DFT results

- NbS2, 2D slab: PBE+D3(BJ) a 3.311 Å, mean nearest-neighbour distance 2.471 Å, separation of the outermost nuclei along the surface normal 3.133 Å
- TlGaSeTe, 2D slab, two layers, turned 180°, Te over Ga: PBE+D3(BJ) a 4.066 Å, mean nearest-neighbour distance 2.656 Å, separation of the outermost nuclei along the surface normal 13.68 Å, distance between the centres of the two layers 8.371 Å